Simulation summary

Pt interstitial in a-InGaZnO₄, in charge state +4, E_F = (E_VBM + E_CBM)/2, averaged over the most favourable site per cell; r2SCAN+rVV10 on r2SCAN geometries (remark: not checked against measurements; a learned potential made the glass); solution energy referenced to bulk Pt 1.32 eV; E_sol (ref. free Pt atom) -4.79 eV
Mo₃Si in No. 223, N trapped at a vacancy of Si, CN = 4 (Mo) around N, one Mo moved to an Si site, incl. vacancy formation, μ(N) from NH₃ with H₂ released, μ(Si) from pure Si; RPBE on rescaled r2SCAN geometries (remark: not checked against measurements); dissolution energy neglecting zero-point vibrations 4.79 eV; energy of solution corrected for zero-point vibrations using r2SCAN frequencies 4.38 eV
an extra Ru atom in amorphous GeO2, charge +3, Fermi level at mid-gap, mean over cells' lowest sites; r2SCAN (remark: not checked against measurements; a learned potential made the glass); solution energy referenced to bulk Ru 3.90 eV; E_sol (ref. free Ru atom) -2.37 eV
an extra Sb atom in phosphosilicate glass with one P to eight Si, charge +1, Fermi level at mid-gap, mean over cells' lowest sites; PBEsol on r2SCAN geometries (remark: not checked against measurements; the glass is a bond-switching model); solution energy referenced to bulk Sb 2.76 eV; E_sol (ref. free Sb atom) -0.34 eV
CHf in No. 225, Ta in an interstitial position (Taᵢ); optB86b-vdW on r2SCAN geometries (remark: not checked against measurements); solution energy of Ta relative to bulk Ta 9.81 eV
amorphous Y2Si2O7, one Ne atom, at one cell's lowest site, centred 2.56 Å from the nearest atom of the undisturbed glass, closest contact Ne to O 2.64 Å; rev-vdW-DF2 on r2SCAN+rVV10 geometries (remark: not checked against measurements; a learned potential made the glass); insertion energy (from the gas phase, negative when bound) 0.11 eV
an extra Ni atom in amorphous Al2SiO5, charge +2, Fermi level at mid-gap, mean over cells' lowest sites; PBEsol on r2SCAN geometries (remark: not checked against measurements; a learned potential made the glass); solution energy referenced to bulk Ni 2.73 eV; E_sol (ref. free Ni atom) -2.73 eV
Co interstitial in a-GeS₂, charge 0 e, most stable site in each amorphous cell, cell-averaged; r2SCAN+rVV10 on r2SCAN geometries (remark: not checked against measurements; a learned potential made the glass; the guest binds to a flaw of the glass in some cells); solution energy referenced to bulk Co -0.50 eV; E_sol (ref. free Co atom) -5.40 eV
extra Co atom in organosilicate glass (SiCOH) with CH₂ as a quarter of its bridges, charge 0 e, most stable site in each amorphous cell, cell-averaged; PBEsol on r2SCAN geometries (remark: not checked against measurements; the glass is a bond-switching model); solution energy referenced to bulk Co 4.07 eV; E_sol (ref. free Co atom) -1.75 eV
N₆Ta₅ in No. 193, Mn at the N position (MnN); PBEsol on r2SCAN geometries (remark: not checked against measurements; a structure wasn't relaxed in its final electronic state; the lone guest isn't fully relaxed); defect formation energy of dissolved Mn, chemical potentials set by bulk Mn and N₂ 4.00 eV
AlOs in No. 221, Li at the Al position (LiAl), rich limits from the elemental reference phases or the onset of spontaneous vacancy formation, neglecting secondary compound phases; PBEsol on r2SCAN geometries (remark: not checked against measurements); heat of solution of bulk lithium at the Os-rich limit 1.56 eV; heat of solution of bulk lithium at the Al-rich limit 2.27 eV
VSi2 in P6222, F trapped at a vacancy of V, F next to 3 Si, including the vacancy's formation, F taken from F2 gas, removed V referred to the pure element; RPBE on rescaled r2SCAN geometries (remark: not checked against measurements); dissolution energy neglecting zero-point vibrations 2.16 eV; energy of solution corrected for zero-point vibrations using r2SCAN frequencies 2.18 eV
Si₃Ti₅ in No. 193, F in an interstitial position (Fᵢ), preferred site, F with 6 Ti nearest neighbors, HF as F source and H₂ as by-product; RPBE on rescaled r2SCAN geometries (remark: not checked against measurements); dissolution energy neglecting zero-point vibrations -0.73 eV; energy of solution corrected for zero-point vibrations using r2SCAN frequencies -0.79 eV
Ga interstitial in a-Ir₄₅Ta₅₅, relaxation started from the biggest holes in the network, averaged over sites; r2SCAN (remark: not checked against measurements; a learned potential made the glass); solution energy referenced to bulk Ga -0.23 eV; saddle-point solution energy of the lowest-barrier hop vs. bulk Ga 1.20 eV
IrO₂ in No. 136, Pd at the O position (PdO); PBEsol on r2SCAN geometries (remark: not checked against measurements); defect formation energy of dissolved Pd, chemical potentials set by bulk Pd and O₂ 6.29 eV
NiSi2 in Fm-3m, Re on Ni's site, rich limits set by the pure elements or spontaneous vacancies, ignoring other compounds; PBEsol on r2SCAN geometries (remark: not checked against measurements); heat of solution of bulk rhenium at the Ni-rich limit 0.77 eV; heat of solution of bulk rhenium at the Si-rich limit -0.59 eV
Al₂Au in No. 225, Pd at the Al position (PdAl); r2SCAN (remark: not checked against measurements); heat of solution of palladium (references: bulk Pd and bulk Al) 0.63 eV
an extra Mo atom in amorphous Al2SiO5, charge +3, Fermi level at mid-gap, mean over cells' lowest sites; PBEsol on r2SCAN geometries (remark: not checked against measurements; a learned potential made the glass); solution energy referenced to bulk Mo 3.90 eV; E_sol (ref. free Mo atom) -3.21 eV
an extra Ir atom in organosilicate glass (SiCOH) with CH2 as a quarter of its bridges, charge +3, Fermi level at mid-gap, mean over cells' lowest sites; DD-PBE0 on r2SCAN geometries (remark: not checked against measurements; the glass is a bond-switching model); E_sol (ref. free Ir atom) 4.92 eV
N₂TaTi in No. 141, Au in an interstitial position (Auᵢ), chemically ordered alloy; RPBE on r2SCAN geometries (remark: not checked against measurements; it pushes an atom of N off its site); solution energy of Au relative to bulk Au 9.87 eV
extra antimony atom in organosilicate glass (SiCOH) with one methyl group per three Si, in charge state +2, E_F = (E_VBM + E_CBM)/2, averaged over the most favourable site per cell; r2SCAN (remark: not checked against measurements; the glass is a bond-switching model); solution energy referenced to bulk Sb 5.44 eV; E_sol (ref. free Sb atom) 2.90 eV
RuTi in No. 221, Sc at the Ti position (ScTi), rich limits from the elemental reference phases or the onset of spontaneous vacancy formation, neglecting secondary compound phases; optB86b-vdW on r2SCAN geometries (remark: not checked against measurements); heat of solution of bulk scandium at the Ru-rich limit -1.34 eV; heat of solution of bulk scandium at the Ti-rich limit 0.19 eV
IrSi in No. 62, Li at the Ir position (LiIr), rich limits from the elemental reference phases or the onset of spontaneous vacancy formation, neglecting secondary compound phases; optB86b-vdW on r2SCAN geometries (remark: not checked against measurements); heat of solution of bulk lithium at the Ir-rich limit 0.34 eV; heat of solution of bulk lithium at the Si-rich limit -0.95 eV
NW in No. 221, Cr at the W position (CrW); optB86b-vdW on r2SCAN geometries (remark: not checked against measurements); heat of solution of chromium (references: bulk Cr and bulk W) 0.49 eV
Al₃Ru₂ in No. 139, Cu at the Ru position (CuRu), rich limits from the elemental reference phases or the onset of spontaneous vacancy formation, neglecting secondary compound phases; optB86b-vdW on r2SCAN geometries (remark: not checked against measurements); heat of solution of bulk copper at the Ru-rich limit 1.13 eV; heat of solution of bulk copper at the Al-rich limit -0.54 eV
NTa in No. 189, Sc at the Ta position (ScTa), most stable of the symmetry-inequivalent sites; RPBE on r2SCAN geometries (remark: not checked against measurements; may not be converged with the cell's size); heat of solution of scandium (references: bulk Sc and bulk Ta) -1.85 eV
TaSi2 in P6222, interstitial Cl, most stable site, Cl taken from Cl2 gas; PBEsol on rescaled r2SCAN geometries (remark: not checked against measurements); dissolution energy neglecting zero-point vibrations 6.26 eV; energy of solution corrected for zero-point vibrations using r2SCAN frequencies 6.30 eV
Al₃Ni₂ in No. 164, vanadium at the Al position, most stable of the symmetry-inequivalent sites; RPBE on r2SCAN geometries (remark: not checked against measurements); heat of solution of vanadium (references: bulk V and bulk Al) 1.58 eV
ZrSiO₄ in non-crystalline form, one N2 molecule, lowest-energy solute site in one amorphous cell, centred 2.25 Å from the nearest atom of the solute-free host, minimum solute–host separation r(N–O) = 2.49 Å; rev-vdW-DF2 on r2SCAN+rVV10 geometries (remark: not checked against measurements; a learned potential made the glass); insertion energy (from the gas phase, negative when bound) 0.42 eV
Ta4N5 in I4/m, interstitial Mo; PBEsol on r2SCAN geometries (remark: not checked against measurements); solution energy of Mo relative to bulk Mo 1.66 eV
Al₃Ti in No. 139, Sb at the Al position (SbAl), most stable of the symmetry-inequivalent sites; RPBE on r2SCAN geometries (remark: not checked against measurements); heat of solution of antimony (references: bulk Sb and bulk Al) 0.36 eV
CMo in No. 187, Ti at the Mo position (TiMo), rich limits from the elemental reference phases or the onset of spontaneous vacancy formation, neglecting secondary compound phases; PBEsol on r2SCAN geometries (remark: not checked against measurements); heat of solution of bulk titanium at the Mo-rich limit 0.10 eV; heat of solution of bulk titanium at the C-rich limit -0.35 eV